DFT results

r²SCAN+rVV10 run on bare, unpassivated (110) NiAl, N atom (bonded to H and 2 C, and to Al of the surface) of intact adsorbed HNEt2, 1.08 nm⁻² coverage finished: N-H bond distance = 1.02 Å, smallest bonded N–C distance = 1.48 Å, longest N-C bond distance = 1.49 Å, bond length between adsorbate N and surface Al = 2.11 Å, vertical position with respect to the top non-H surface atom prior to adsorption = 2.4 Å
r²SCAN+rVV10 run on NH2/H-terminated AlN(10-10) (one NH2 on each top-layer Al, one H on each top-layer N), N atom (in H4HfN2; bonded to 2 H and Hf; accepting an H bond from N; one of 2 alike) of the adsorbed product of the step N-H* + N-Hf(NH2)3* → (N)2Hf(NH2)2* + NH3 (earlier: HfCl4 binds at N-H and loses Cl as HCl, then NH3 replaces the grafted group's Cl with NH2, releasing HCl (three times)), 1.08 nm⁻² coverage (remark: the product may have lower forms) finished: N-H bond distance = 1.01 Å, N-Hf bond distance = 2.06 Å, d(H···A) of the H-bond accepted from N = 2.19 Å, vertical position with respect to the top non-H surface atom prior to adsorption = 1.4 Å
r²SCAN+rVV10 run on monoclinic ZrO2(-111) hydroxylated to 4.5 bridged OH groups/nm², N atom (bonded to H and 2 Si, and to Zr of the surface; donating an H bond to O) of intact adsorbed SiMe3(NHSiMe3), 0.75 nm⁻² coverage (remark: a bond of the surface opens) finished: N-H bond distance = 1.04 Å, smallest bonded N–Si distance = 1.79 Å, longest N-Si bond distance = 1.80 Å, bond length between adsorbate N and surface Zr = 2.55 Å, H···O distance as donor D in D–H···O = 1.91 Å, vertical position with respect to the top non-H surface atom prior to adsorption = 1.3 Å
DFT-r2SCAN run on 2H-WSe2, interstitial H adjacent to N replacing Se, C_3v-symmetric center with charge 0, 2H host at measured lattice parameters finished: N–H bond length at the defect = 1.017 Å, net spin magnetic moment = 0 Bohr magnetons
r²SCAN+rVV10 run on Ru(0001) (clean surface), N atom (bonded to 3 H, and to Ru of the surface) of intact adsorbed NH3, 0.99 nm⁻² coverage finished: N-H bond distance = 1.02 Å, bond length between adsorbate N and surface Ru = 2.20 Å, vertical position with respect to the top non-H surface atom prior to adsorption = 2.2 Å
r²SCAN+rVV10 run on β-Si3N4(0001) surface with 6.0 NH2 and 6.0 NH groups per nm², N atom (in CH5InN; bonded to 2 H and In; accepting 2 H bonds from N) of the adsorbed product of the step N-InMe2* + NH3 → N-InMe(NH2)* + CH4 (earlier: InMe3 binds at N-H and loses Me as CH4), 0.67 nm⁻² coverage (remark: the product may have lower forms) finished: N-H bond distance = 1.02 Å, N-In bond distance = 2.12 Å, length of the shortest hydrogen bond accepted from N (H to acceptor) = 1.84 Å, vertical position with respect to the top non-H surface atom prior to adsorption = 1.1 Å
r²SCAN+rVV10 run on Mo(110) (clean surface), N atom (in C6H6N; bonded to H and C, and to 2 Mo of the surface) of the adsorbed product of the step aniline → NHPh* + H* (aniline dissociates at a bond to H), 0.89 nm⁻² coverage (remark: the product may have lower forms) finished: N-H bond distance = 1.02 Å, N-C bond distance = 1.41 Å, minimum N–Mo bond distance to the substrate = 2.22 Å, longest N–Mo(surf) bond length = 2.23 Å, vertical position with respect to the top non-H surface atom prior to adsorption = 1.8 Å
r²SCAN+rVV10 run on hydroxylated α-cristobalite SiO2(101) (single silanols, 4.9 OH/nm²), N atom (in C16H41N4Nb; bonded to H, 2 C and Nb; donating an H bond to O; N-C 1.48 to 1.50 Å, N-Nb 2.29 Å) of reacted Nb(NtBu)(NEt2)3 (turned into C16H41N4Nb (with H2 from the slab, on O)), 0.61 nm⁻² coverage (remark: other products may be lower) finished: N-H bond distance = 1.06 Å, H···O distance as donor D in D–H···O = 1.66 Å, vertical position with respect to the top non-H surface atom prior to adsorption = 1.9 Å